Formula & Symmetry & Theory & Minimum P-Sc distance [Å] & Minimum Sc-Sc distance [Å] \\
\hline
Sc7P3 & P63mc & rev-vdW-DF2 & 2.620 & 2.985 \\